{"formula": "Ti2Co2SiGe", "sg": "Pm", "case": "Pm site ordering, fraction of unlike pairs = 58%", "xc": "r2SCAN+rVV10", "remark": "doubtful: it includes the strain energy of another functional's geometry", "energy relative to the Pmc21 order with 25% unlike pairs [meV/atom]": -0.301}